Computed values

## zinc-blende SiC, substitutional Mg on the Si site (Mg(Si)), 3C polytype, charge 0, spin 1, about C3v symmetry, nucleus: Si with 4 C at 1.89 Å, 3.43 Å from the atom with the most spin, mean of 3 alike
PBEsol on HSE06 geometries results
remark: the isotropic part lacks core polarization
isotropic HFCC of ²⁹Si: 1.83 MHz
A_dip(²⁹Si) (A∥ = A_iso + 2A_dip): -0.10 MHz

## diamond cubic Si (space group Fd-3m), As on Si's site next to S on Si's site, charge 0, spin 1/2, about Cs symmetry, nucleus: Si with 4 Si at 2.36 to 2.37 Å, 5.87 Å from the atom with the most spin, mean of 2 alike
DD-PBE0 on HSE06 geometries results
remark: the cell is far too small for this state; the isotropic part lacks core polarization
isotropic HFCC of ²⁹Si: -20.6 MHz
A_dip(²⁹Si) (A∥ = A_iso + 2A_dip): -0.54 MHz